{"formula": "bare Mo(110) versus bare amorphous HfO2", "case": "initial uptake of MoCl5 after the inhibitor (dimethylamino)trimethylsilane (100 Pa; a full layer wherever it stays), precursor pressure of 10 Pa", "xc": "transition-state theory on r2SCAN+rVV10 (no better than guessing on published processes)", "remark": "this method missed its lab check on sticking probabilities; first steps on ideal surfaces, not a film's selectivity; one patch of a glass that a learned potential made; this approach missed its lab check on selectivity; uptake on Mo(110) may be too high; uptake on bare HfO2 may be too high", "log10 of the uptake rate on Mo(110) over that on bare HfO2 (250 °C)": 0.0, "log10 of the uptake rate on Mo(110) over that on bare HfO2 (400 °C)": 0.0, "log10 of the uptake rate on Mo(110) over that on bare HfO2 (550 °C)": 0.0}